DFT results

At the r²SCAN shifted to the HSE06 gap level, monoclinic lithium magnesium protactinium selenide (Li3Mg2PaSe6) (space group C2/m, No. 12) shows a refractive index along c* at a wavelength of 589 nm of 2.57, an index of refraction along b at a wavelength of 589 nm of 2.66 and a refractive index n along [100] at λ = 589 nm of 2.66.
According to r²SCAN shifted to the HSE06 gap, CsSmO2 (space group P63/mmc) has a refractive index perpendicular to the c axis at 589 nm of 1.99 and a refractive index at 589 nm for light polarized along c of 1.93.
According to r²SCAN+rVV10 shifted to the HSE06 gap, K2SeCl8 (space group C2/m) has an index of refraction along b at a wavelength of 589 nm of 2.03, a n (λ = 589 nm, E at 5° to c) of 2.04 and a refractive index at 589 nm nearly parallel to a* of 2.42.
According to r²SCAN+U shifted to the HSE06 gap, CeCm(PO4)2 (space group I-4m2) has a refractive index perpendicular to the c axis at 589 nm of 1.71 and a refractive index at 589 nm for light polarized along c of 1.78.
At the r²SCAN+rVV10 shifted to the HSE06 gap level, Li2BaGeTe4 (space group I-42m) shows a refractive index perpendicular to the c axis at 589 nm of 2.99 and a refractive index at 589 nm for light polarized along c of 2.89.
At the r²SCAN+U shifted to the HSE06 gap level, LiCoInF6 (space group P42nm) shows a refractive index perpendicular to the c axis at 589 nm of 1.50 and a refractive index at 589 nm for light polarized along c of 1.53.
At the r²SCAN+rVV10 shifted to the HSE06 gap level, triclinic C8H9N3O (space group P-1, No. 2) shows a refractive index at 589 nm nearly parallel to a* of 1.55, a refractive index at 589 nm in a direction 25° from the b axis of 1.83 and a n (λ = 589 nm, E at 13° to c) of 2.36.
According to r²SCAN+rVV10 shifted to the HSE06 gap, orthorhombic RuBr3Cl (space group Cmcm, No. 63) has a refractive index n along [100] at λ = 589 nm of 2.96, an index of refraction along b at a wavelength of 589 nm of 3.83 and a refractive index at 589 nm for light polarized along c of 3.65.